Computed values

- LiPrO₂ (lithium praseodymium oxide) [P2₁/c, no. 14], (001) surface plane, O-terminated, with LiPrO beneath: DFT (r2SCAN) (remark: 4f levels left out) occupied surface-state energy relative to the VBM 0.35 eV, mean tensile surface stress (τ11 + τ22)/2 -0.3 N/m
- MnSeO₄·5H₂O (011̄) surface [P1̄, no. 2], terminated by H (out of OH₂), with H, O, OH (out of O₂H), H, O (out of O₂H), O, SeH₂, OH (out of OH₂) and H beneath: r2SCAN+U+rVV10 occupied surface-state energy relative to the VBM 0.16 eV, mean tensile surface stress (τ11 + τ22)/2 0.1 N/m
- Mn₃SiO₄F₂ (210) surface [Pnma, no. 62], Mn-terminated, with F (out of OF), O (out of OF) and MnSiO₂ beneath: r2SCAN+U occupied surface-state energy relative to the VBM 0.17 eV, empty surface state depth below EC 0.37 eV, mean tensile surface stress (τ11 + τ22)/2 -0.1 N/m
- Sr₂ZnO₃ (strontium zinc oxide) [Pnma, no. 62], (100) surface plane, O-terminated, with Sr beneath: DFT (r2SCAN) occupied surface-state energy relative to the VBM 1.23 eV, empty surface state depth below EC 0.33 eV, mean tensile surface stress (τ11 + τ22)/2 0.4 N/m
- Mg₄MnTe₄Se (210) surface [I4̄, no. 82], Mg-terminated, with Mg₂MnTe₄Se beneath: r2SCAN+rVV10 occupied surface-state energy relative to the VBM 0.17 eV, empty surface state depth below EC 0.10 eV, mean tensile surface stress (τ11 + τ22)/2 0.2 N/m
- orthorhombic Gd₂TiO₅ (101) surface, O-terminated, with Ti beneath: DFT (r2SCAN) occupied surface-state energy relative to the VBM 0.97 eV, empty surface state depth below EC 0.14 eV, mean tensile surface stress (τ11 + τ22)/2 2.4 N/m
- Ba₅Nb₂O₁₀ (barium niobium oxide) [Cmc2₁, no. 36], (010) surface plane, terminated by a half layer of Ba, with a half layer of Ba and O beneath: DFT (r2SCAN) occupied surface-state energy relative to the VBM 0.36 eV, mean tensile surface stress (τ11 + τ22)/2 0.5 N/m
- Ba₃Si₆O₁₂N₂ (101̄0) surface [P3̄, no. 147], Si-terminated, with O beneath: DFT (r2SCAN) occupied surface-state energy relative to the VBM 0.71 eV, empty surface state depth below EC 1.11 eV, mean tensile surface stress (τ11 + τ22)/2 -0.2 N/m
- β-lithium orthotantalate (010) surface [C2/c, no. 15], Li₃O₃-terminated, with TaO beneath: DFT (r2SCAN) occupied surface-state energy relative to the VBM 0.31 eV, mean tensile surface stress (τ11 + τ22)/2 1.7 N/m
- RbBiSiS4 [P21/c], (010) surface, ending in half a plane of S over half a plane of S and S: r2SCAN+rVV10 occupied surface-state energy relative to the VBM 0.59 eV, empty surface state depth below EC 0.19 eV, mean tensile surface stress (τ11 + τ22)/2 0.1 N/m
- CsBC₃BrF₉ (100) surface [P2₁3, no. 198], F-terminated, with 2 F, F and CF beneath: DFT (r2SCAN) occupied surface-state energy relative to the VBM 0.29 eV, mean tensile surface stress (τ11 + τ22)/2 0.1 N/m
- Ba₂TmInSe₅ (barium thulium indium selenide) [Cmc2₁, no. 36], (100) surface plane, terminated by a half layer of Ba₂TmInSe₅, with Ba₂TmInSe₅ beneath: r2SCAN+rVV10 (remark: 4f levels left out) occupied surface-state energy relative to the VBM 0.26 eV, mean tensile surface stress (τ11 + τ22)/2 0.3 N/m
- CaReO₄Cl·2H₂O (110) surface [Cmcm, no. 63], Ca-terminated, with O beneath: DFT (r2SCAN) occupied surface-state energy relative to the VBM 0.27 eV, mean tensile surface stress (τ11 + τ22)/2 -0.2 N/m
- Ba₂Mn₂As₂O (001) surface [C2/m, no. 12], Ba-terminated, with As beneath: DFT (r2SCAN) occupied surface-state energy relative to the VBM 0.22 eV, mean tensile surface stress (τ11 + τ22)/2 0.8 N/m
- zinc silicate-II (001) surface, terminated by 2 O, with a half layer of Zn and Si beneath: DFT (r2SCAN) occupied surface-state energy relative to the VBM 0.82 eV, mean tensile surface stress (τ11 + τ22)/2 2.3 N/m
- thorium titanate (ThTi₂O₆) [C2/c, no. 15], (111) surface plane, O-terminated, with O and TiO₂ beneath: DFT (r2SCAN) occupied surface-state energy relative to the VBM 0.16 eV, mean tensile surface stress (τ11 + τ22)/2 1.1 N/m
- Ba₂Yb(BO₃)₂Cl (101) surface [P2₁/m, no. 11], Cl-terminated, with 2 O beneath: DFT (r2SCAN) occupied surface-state energy relative to the VBM 0.25 eV, mean tensile surface stress (τ11 + τ22)/2 0.3 N/m
- AuSc₃O₆ (gold scandium oxide) [P1̄, no. 2], (11̄0) surface plane, terminated by a half layer of O, with O beneath: DFT (r2SCAN) occupied surface-state energy relative to the VBM 0.47 eV, mean tensile surface stress (τ11 + τ22)/2 1.6 N/m
- BaInNbO₅ (barium indium niobium oxide) [C2/c, no. 15], (100) surface plane, O-terminated, with O and BaInNbO beneath: DFT (r2SCAN) occupied surface-state energy relative to the VBM 0.51 eV, mean tensile surface stress (τ11 + τ22)/2 0.9 N/m
- anglesite (lead sulfate), (001) surface plane, O-terminated, with O and Pb beneath: DFT (r2SCAN) occupied surface-state energy relative to the VBM 0.16 eV, mean tensile surface stress (τ11 + τ22)/2 0.8 N/m
- YRuO₄ (yttrium ruthenium oxide) [P2₁/c, no. 14], (101̄) surface plane, Y-terminated, with RuO beneath: DFT (r2SCAN) occupied surface-state energy relative to the VBM 0.73 eV, mean tensile surface stress (τ11 + τ22)/2 -0.2 N/m
- Li2ZrF6 [P-31m], (10-11) surface, ending in F over F: DFT (r2SCAN) occupied surface-state energy relative to the VBM 0.44 eV, mean tensile surface stress (τ11 + τ22)/2 0.4 N/m
- InGa₂AlO₆ (indium gallium aluminum oxide) [C2/c, no. 15], (001) surface plane, O-terminated, with 2 O beneath: DFT (r2SCAN) occupied surface-state energy relative to the VBM 0.49 eV, empty surface state depth below EC 0.10 eV, mean tensile surface stress (τ11 + τ22)/2 1.6 N/m
- calcium nitride fluoride (Ca₂NF) [Fd3̄m, no. 227], (210) surface plane, Ca-terminated, with Ca₂N₂F₂ beneath: DFT (r2SCAN) occupied surface-state energy relative to the VBM 0.20 eV, empty surface state depth below EC 0.76 eV, mean tensile surface stress (τ11 + τ22)/2 -0.1 N/m